{"compound": "Al3O3N with an amorphous structure", "system": "reaction Al-N + H2 → Al-H + H-N of one molecule with one Al-N bond, at one 1.92 Å bond picked for a low transition state, with the attacked Al bonded to 1 O and 3 N, and the leaving N to 4 Al at angles of 101°, 106° and 133° to the bond", "method": "r2SCAN+rVV10", "remark": "a learned potential made the glass", "zero-point correction to the energy of the molecule beside the bond before it reacts (relative to the free gas and the empty glass) [eV]": 0.17}
{"compound": "amorphous HfAl2O5", "system": "reaction Al-O + H2 → Al-H + H-O of one molecule with one Al-O bond, at one 1.8 Å bond picked for a low transition state, with the attacked Al bonded to 4 O, and the leaving O to 3 Al at angles of 120° and 131° to the bond", "method": "r2SCAN+rVV10", "remark": "a learned potential made the glass; other bonds change too; includes a lasting rearrangement of the glass", "zero-point correction to the energy of the molecule beside the bond before it reacts (relative to the free gas and the empty glass) [eV]": 0.14, "zero-point correction to the reaction energy (from the free gas and the empty glass) [eV]": 0.20}
{"compound": "As2Se3 with an amorphous structure", "system": "reaction As-As + H2 → As-H + H-As of one molecule with one As-As bond, at one 2.54 Å bond picked as typical, with the attacked As bonded to 2 Se and 1 As, and the leaving As to 2 Se and 1 As at angles of 86° and 96° to the bond", "method": "r2SCAN+rVV10", "remark": "a learned potential made the glass", "zero-point correction to the energy of the molecule beside the bond before it reacts (relative to the free gas and the empty glass) [eV]": 0.09, "zero-point correction to the transition-state energy (relative to the free gas and the empty glass) [eV]": 0.05, "zero-point correction to the reaction energy (from the free gas and the empty glass) [eV]": 0.15}
{"compound": "Si2N2O with an amorphous structure", "system": "reaction Si-N + H2S → Si-SH + H-N of one molecule with one Si-N bond, at one 1.75 Å bond picked as typical, with the attacked Si bonded to 1 O and 3 N, and the leaving N to 3 Si at angles of 87° and 134° to the bond", "method": "r2SCAN+rVV10", "remark": "a learned potential made the glass", "zero-point correction to the energy of the molecule beside the bond before it reacts (relative to the free gas and the empty glass) [eV]": 0.10}
{"compound": "GeSe with an amorphous structure", "system": "reaction Ge-Ge + CH3OH → Ge-OCH3 + H-Ge of one molecule with one Ge-Ge bond, at one 2.55 Å bond picked for a low transition state, with the attacked Ge bonded to 1 Se and 3 Ge, and the leaving Ge to 3 Se and 1 Ge at angles of 110°, 110° and 127° to the bond", "method": "r2SCAN+rVV10", "remark": "a learned potential made the glass; other bonds change too", "zero-point correction to the energy of the molecule beside the bond before it reacts (relative to the free gas and the empty glass) [eV]": 0.06, "zero-point correction to the reaction energy (from the free gas and the empty glass) [eV]": -0.03}
{"compound": "La2Si2O7 with an amorphous structure", "system": "reaction Si-O + H2S → Si-SH + H-O of one molecule with one Si-O bond, at one 1.66 Å bond picked as typical, with the attacked Si bonded to 4 O, and the leaving O to 2 Si at an angle of 118° to the bond", "method": "r2SCAN+rVV10", "remark": "a learned potential made the glass; other bonds change too", "zero-point correction to the energy of the molecule beside the bond before it reacts (relative to the free gas and the empty glass) [eV]": 0.14, "zero-point correction to the reaction energy (from the free gas and the empty glass) [eV]": 0.16}